When a Ga atom (bonded to 5 O; 3.99 Å from the defect) at an O vacancy holding one H (charge -1; as H on metal; the missing O was bonded to 2 Ga and 1 Zn; nearest metals Ga at 1.6 Å, Ga at 1.6 Å, Zn at 2.3 Å, Ga at 2.9 Å and Ga at 3.1 Å) in amorphous gallium zinc oxide with an atomic Ga:Zn ratio of 5:1 is calculated with r²SCAN (remark: not checked against measurements; a learned potential made the glass; metals trap two of the electrons; without the cell's charged background, about 0.2 eV higher per unit of positive charge; with the core hole its sign may differ), the initial-state gallium 1s core-electron binding energy minus its mean value in the film without defects is -0.25 eV and the initial-state Ga 1s core-level binding energy shift relative to the same atom in the defect-free structure is -0.26 eV.

We ran r²SCAN on a Ga atom (neighbours O at 1.82, 1.83, 1.85 and 1.88 Å; nearest metal Zn at 2.83 Å) in amorphous gallium zinc oxide with an atomic Ga:Zn ratio of 1:1 (defect-free, melt-quenched sample 7) (remark: not checked against measurements; a learned potential made the glass) and found that its initial-state gallium 1s core-electron binding energy minus its mean value in the film without defects is 0.02 eV.

When a Ga atom (neighbours O at 1.81, 1.83, 1.87 and 1.99 Å; nearest metal In at 3.04 Å) in amorphous In-Ga-Zn oxide (In:Ga:Zn = 3:2:1) (defect-free, quenched sample 3) is calculated with r²SCAN (remark: not checked against measurements; a learned potential made the glass), the initial-state gallium 1s core-electron binding energy minus its mean value in the film without defects is 0.34 eV.

When a Ga atom (bonded to 4 O; 3.48 Å from the defect) at an O vacancy (charge +2; the missing O was bonded to 3 Ga; nearest metals Ga at 1.9 Å, Ga at 2.1 Å, Ga at 2.4 Å, Ga at 3.5 Å and Ga at 3.5 Å) in amorphous Ga₂O₃ (a-Ga₂O₃) is calculated with r²SCAN (remark: not checked against measurements; a learned potential made the glass; without the cell's charged background, about 0.2 eV higher per unit of positive charge; with the core hole its sign may differ), the initial-state gallium 1s core-electron binding energy minus its mean value in the film without defects is -0.10 eV and the initial-state Ga 1s core-level binding energy shift relative to the same atom in the defect-free structure is 0.13 eV.

We ran r²SCAN on a Ga atom (bonded to 4 O; to 5 O without the defect; 2.33 Å from the defect) at an O vacancy (charge 0; the missing O was bonded to 1 In and 3 Ga; nearest metals Ga at 1.4 Å, In at 2.0 Å, Ga at 2.3 Å, Ga at 2.6 Å and Ga at 3.5 Å) in amorphous In-Ga-Zn oxide (In:Ga:Zn = 1:2:1) (remark: not checked against measurements; a learned potential made the glass; with the core hole its sign may differ) and found that its initial-state gallium 1s core-electron binding energy minus its mean value in the film without defects is 0.21 eV and its initial-state Ga 1s core-level binding energy shift relative to the same atom in the defect-free structure is 0.04 eV.

We ran r²SCAN on a Ga atom (neighbours O at 1.89, 1.94, 2.04 and 2.06 Å; H at 1.59 Å; nearest metal Ga at 3.06 Å; 1.59 Å from the defect) at an O vacancy holding one H (charge +1; as H on metal; the missing O was bonded to 1 In and 2 Ga; nearest metals Ga at 2.0 Å, In at 2.1 Å, Ga at 2.2 Å, Ga at 3.1 Å and In at 3.6 Å) in amorphous In-Ga-Zn oxide (In:Ga:Zn = 1:4:1) (remark: not checked against measurements; a learned potential made the glass; without the cell's charged background, about 0.2 eV higher per unit of positive charge; with the core hole its sign may differ) and found that its initial-state gallium 1s core-electron binding energy minus its mean value in the film without defects is -0.35 eV and its initial-state Ga 1s core-level binding energy shift relative to the same atom in the defect-free structure is -0.44 eV.

When a Ga atom (bonded to 4 O; 3.56 Å from the defect) at interstitial H (charge +1; as a hydroxyl; nearest metals Zn at 2.4 Å, In at 2.7 Å, In at 2.7 Å, In at 2.8 Å and Zn at 2.9 Å) in a-In–Ga–Zn–O with cation ratio In:Ga:Zn = 2:1:2 is calculated with r²SCAN (remark: not checked against measurements; a learned potential made the glass; without the cell's charged background, about 0.2 eV higher per unit of positive charge; with the core hole its sign may differ), the initial-state gallium 1s core-electron binding energy minus its mean value in the film without defects is -0.58 eV and the initial-state Ga 1s core-level binding energy shift relative to the same atom in the defect-free structure is -0.04 eV.

When a Ga atom (bonded to 4 O; 2.94 Å from the defect) at interstitial H (charge +1; as a hydroxyl; nearest metals In at 2.6 Å, In at 2.7 Å, In at 2.7 Å, Zn at 2.9 Å and Ga at 2.9 Å) in a-In–Ga–Zn–O with cation ratio In:Ga:Zn = 5:1:6 is calculated with r²SCAN (remark: not checked against measurements; a learned potential made the glass; includes a lasting rearrangement of the glass; without the cell's charged background, about 0.2 eV higher per unit of positive charge; with the core hole its sign may differ), the initial-state gallium 1s core-electron binding energy minus its mean value in the film without defects is 0.41 eV and the initial-state Ga 1s core-level binding energy shift relative to the same atom in the defect-free structure is 0.15 eV.

When a Ga atom (bonded to 5 O; 3.50 Å from the defect) at an O vacancy holding one H (charge -1; as H on metal; the missing O was bonded to 2 Ga and 2 Zn; nearest metals Ga at 1.6 Å, Ga at 2.1 Å, Zn at 2.4 Å, Zn at 3.3 Å and Zn at 3.4 Å) in amorphous gallium zinc oxide with an atomic Ga:Zn ratio of 2:1 is calculated with r²SCAN (remark: not checked against measurements; a learned potential made the glass; metals trap two of the electrons; includes a lasting rearrangement of the glass; without the cell's charged background, about 0.2 eV higher per unit of positive charge; with the core hole its sign may differ), the initial-state gallium 1s core-electron binding energy minus its mean value in the film without defects is -0.34 eV and the initial-state Ga 1s core-level binding energy shift relative to the same atom in the defect-free structure is 0.00 eV.

When a Ga atom (bonded to 5 O; 3.40 Å from the defect) at interstitial H (charge -1; as a hydroxyl; nearest metals Ga at 2.3 Å, Ga at 2.8 Å, Ga at 2.8 Å, Ga at 2.8 Å and Ga at 3.2 Å) in amorphous In-Ga oxide (In:Ga = 1:5) is calculated with r²SCAN (remark: not checked against measurements; a learned potential made the glass; the structure isn't a minimum in HSE06; metals trap two of the electrons, and in HSE06 such forms are almost never as stable as charge +1; without the cell's charged background, about 0.2 eV higher per unit of positive charge; with the core hole its sign may differ), the initial-state gallium 1s core-electron binding energy minus its mean value in the film without defects is -0.26 eV and the initial-state Ga 1s core-level binding energy shift relative to the same atom in the defect-free structure is -0.02 eV.

When a Ga atom (bonded to 4 O; 3.43 Å from the defect) at interstitial H (charge -1; as a hydroxyl; nearest metals Zn at 2.4 Å, In at 2.5 Å, Zn at 2.7 Å, In at 2.8 Å and In at 3.0 Å) in amorphous In-Ga-Zn oxide (In:Ga:Zn = 4:1:1) is calculated with r²SCAN (remark: not checked against measurements; a learned potential made the glass; it may ionize in a larger cell; metals trap two of the electrons, and in HSE06 such forms are almost never as stable as charge +1; without the cell's charged background, about 0.2 eV higher per unit of positive charge; with the core hole its sign may differ), the initial-state gallium 1s core-electron binding energy minus its mean value in the film without defects is -0.31 eV and the initial-state Ga 1s core-level binding energy shift relative to the same atom in the defect-free structure is 0.04 eV.

We ran r²SCAN on a Ga atom (bonded to 5 O; 3.29 Å from the defect) at an O vacancy with one H 2.1 Å away (charge -1; as H on metal; the missing O was bonded to 1 Ga and 2 Zn; the metals nearest to the vacant site are Zn at 1.4 Å, Ga at 1.6 Å, Zn at 2.8 Å, Zn at 3.4 Å and Zn at 3.6 Å) in amorphous InGaZnO4 (remark: not checked against measurements; a learned potential made the glass; metals trap two of the electrons, and in HSE06 such forms are almost never as stable as charge +1; without the cell's charged background, about 0.2 eV higher per unit of positive charge; with the core hole its sign may differ) and found that its initial-state gallium 1s core-electron binding energy minus its mean value in the film without defects is -0.50 eV and its initial-state Ga 1s core-level binding energy shift relative to the same atom in the defect-free structure is 0.18 eV.

We ran r²SCAN on a Ga atom (bonded to 4 O; 3.67 Å from the defect) at an O vacancy holding one H (charge +1; as H on metal; the missing O was bonded to 2 Ga and 2 Zn; nearest metals Zn at 1.7 Å, Ga at 1.9 Å, Ga at 2.3 Å, Zn at 2.4 Å and Ga at 3.4 Å) in a-In–Ga–Zn–O with cation ratio In:Ga:Zn = 1:3:2 (remark: not checked against measurements; a learned potential made the glass; without the cell's charged background, about 0.2 eV higher per unit of positive charge; with the core hole its sign may differ) and found that its initial-state gallium 1s core-electron binding energy minus its mean value in the film without defects is 0.04 eV and its initial-state Ga 1s core-level binding energy shift relative to the same atom in the defect-free structure is 0.13 eV.

We ran r²SCAN on a Ga atom (bonded to 4 O; 2.90 Å from the defect) at an O vacancy (charge +2; the missing O was bonded to 1 In and 2 Ga; nearest metals In at 2.4 Å, Ga at 2.9 Å, In at 3.3 Å, Ga at 3.4 Å and Ga at 3.5 Å) in amorphous In-Ga oxide (In:Ga = 1:1) (remark: not checked against measurements; a learned potential made the glass; includes a lasting rearrangement of the glass; without the cell's charged background, about 0.2 eV higher per unit of positive charge; with the core hole its sign may differ) and found that its initial-state gallium 1s core-electron binding energy minus its mean value in the film without defects is 0.52 eV and its initial-state Ga 1s core-level binding energy shift relative to the same atom in the defect-free structure is 0.39 eV.

We ran r²SCAN on a Ga atom (bonded to 4 O; 3.99 Å from the defect) at interstitial H (charge -1; as a hydroxyl; nearest metals Zn at 2.5 Å, Zn at 2.5 Å, In at 2.7 Å, Ga at 2.7 Å and Zn at 3.2 Å) in a-In–Ga–Zn–O with cation ratio In:Ga:Zn = 2:1:3 (remark: not checked against measurements; a learned potential made the glass; it may ionize in a larger cell; metals trap two of the electrons, and in HSE06 such forms are almost never as stable as charge +1; without the cell's charged background, about 0.2 eV higher per unit of positive charge; with the core hole its sign may differ) and found that its initial-state gallium 1s core-electron binding energy minus its mean value in the film without defects is 0.17 eV and its initial-state Ga 1s core-level binding energy shift relative to the same atom in the defect-free structure is 0.14 eV.

When a Ga atom (bonded to 4 O; 2.62 Å from the defect) at interstitial H (charge +1; as a hydroxyl; nearest metals Zn at 2.4 Å, Zn at 2.4 Å, Zn at 2.4 Å, Ga at 2.6 Å and Zn at 2.8 Å) in amorphous gallium zinc oxide with an atomic Ga:Zn ratio of 1:2 is calculated with r²SCAN (remark: not checked against measurements; a learned potential made the glass; includes a lasting rearrangement of the glass; without the cell's charged background, about 0.2 eV higher per unit of positive charge; with the core hole its sign may differ), the initial-state gallium 1s core-electron binding energy minus its mean value in the film without defects is -0.56 eV and the initial-state Ga 1s core-level binding energy shift relative to the same atom in the defect-free structure is -0.08 eV.

We ran r²SCAN on a Ga atom (bonded to 5 O; 3.84 Å from the defect) at an O vacancy holding one H (charge +1; as H on metal; the missing O was bonded to 1 In and 3 Ga; nearest metals Ga at 1.9 Å, Ga at 1.9 Å, Ga at 2.2 Å, In at 2.3 Å and Ga at 3.4 Å) in amorphous indium gallium oxide with an atomic In:Ga ratio of 1:2 (remark: not checked against measurements; a learned potential made the glass; without the cell's charged background, about 0.2 eV higher per unit of positive charge; with the core hole its sign may differ) and found that its initial-state gallium 1s core-electron binding energy minus its mean value in the film without defects is -0.23 eV and its initial-state Ga 1s core-level binding energy shift relative to the same atom in the defect-free structure is 0.14 eV.

When a Ga atom (bonded to 4 O; 3.53 Å from the defect) at an O vacancy with one H 4.2 Å away (charge -1; as H on metal; the missing O was bonded to 1 In and 3 Zn; the metals nearest to the vacant site are Ga at 1.5 Å, In at 1.8 Å, Zn at 2.5 Å, Zn at 2.6 Å and Zn at 3.3 Å) in a-In–Ga–Zn–O with cation ratio In:Ga:Zn = 1:1:4 is calculated with r²SCAN (remark: not checked against measurements; a learned potential made the glass; metals trap two of the electrons, and in HSE06 such forms are almost never as stable as charge +1; without the cell's charged background, about 0.2 eV higher per unit of positive charge; with the core hole its sign may differ), the initial-state gallium 1s core-electron binding energy minus its mean value in the film without defects is 0.05 eV and the initial-state Ga 1s core-level binding energy shift relative to the same atom in the defect-free structure is -0.03 eV.

When a Ga atom (bonded to 4 O; 3.08 Å from the defect) at interstitial H (charge +1; as a hydroxyl; nearest metals Zn at 2.3 Å, Ga at 2.6 Å, In at 2.6 Å, In at 2.7 Å and Ga at 2.9 Å) in a-In–Ga–Zn–O with cation ratio In:Ga:Zn = 2:3:1 is calculated with r²SCAN (remark: not checked against measurements; a learned potential made the glass; without the cell's charged background, about 0.2 eV higher per unit of positive charge; with the core hole its sign may differ), the initial-state gallium 1s core-electron binding energy minus its mean value in the film without defects is 0.08 eV and the initial-state Ga 1s core-level binding energy shift relative to the same atom in the defect-free structure is 0.04 eV.

When a Ga atom (bonded to 4 O; 3.84 Å from the defect) at an O vacancy holding two H (charge 0; as two H on metals; the missing O was bonded to 1 Ga and 3 Zn; nearest metals Ga at 1.8 Å, Zn at 2.0 Å, Zn at 2.7 Å, Zn at 2.8 Å and Zn at 3.1 Å) in amorphous gallium zinc oxide with an atomic Ga:Zn ratio of 1:5 is calculated with r²SCAN (remark: not checked against measurements; a learned potential made the glass; with the core hole its sign may differ), the initial-state gallium 1s core-electron binding energy minus its mean value in the film without defects is -0.23 eV and the initial-state Ga 1s core-level binding energy shift relative to the same atom in the defect-free structure is -0.15 eV.

We ran r²SCAN on a Ga atom (bonded to 4 O; 3.93 Å from the defect) at an O vacancy (charge +2; the missing O was bonded to 3 In and 1 Ga; nearest metals Ga at 1.8 Å, In at 2.1 Å, In at 2.1 Å, In at 2.6 Å and Ga at 3.8 Å) in amorphous indium gallium oxide with an atomic In:Ga ratio of 2:1 (remark: not checked against measurements; a learned potential made the glass; includes a lasting rearrangement of the glass; without the cell's charged background, about 0.2 eV higher per unit of positive charge; with the core hole its sign may differ) and found that its initial-state gallium 1s core-electron binding energy minus its mean value in the film without defects is 0.34 eV and its initial-state Ga 1s core-level binding energy shift relative to the same atom in the defect-free structure is -0.09 eV.

When a Ga atom (bonded to 3 O; to 4 O without the defect; 2.41 Å from the defect) at an O vacancy holding one H (charge +1; as H on metal; the missing O was bonded to 2 Ga and 1 Zn; nearest metals Ga at 1.7 Å, Zn at 2.1 Å, Ga at 2.4 Å, Zn at 3.5 Å and Zn at 3.6 Å) in a-In–Ga–Zn–O with cation ratio In:Ga:Zn = 1:1:2 is calculated with r²SCAN (remark: not checked against measurements; a learned potential made the glass; without the cell's charged background, about 0.2 eV higher per unit of positive charge; with the core hole its sign may differ), the initial-state gallium 1s core-electron binding energy minus its mean value in the film without defects is 0.84 eV and the initial-state Ga 1s core-level binding energy shift relative to the same atom in the defect-free structure is 1.10 eV.

When a Ga atom (bonded to 4 O; 2.91 Å from the defect) at an O vacancy holding one H (charge +1; as H on metal; the missing O was bonded to 3 In and 1 Zn; nearest metals In at 2.1 Å, In at 2.2 Å, Zn at 2.2 Å, In at 2.4 Å and Ga at 2.9 Å) in a-In–Ga–Zn–O with cation ratio In:Ga:Zn = 3:1:1 is calculated with r²SCAN (remark: not checked against measurements; a learned potential made the glass; without the cell's charged background, about 0.2 eV higher per unit of positive charge; with the core hole its sign may differ), the initial-state gallium 1s core-electron binding energy minus its mean value in the film without defects is -0.20 eV and the initial-state Ga 1s core-level binding energy shift relative to the same atom in the defect-free structure is 0.09 eV.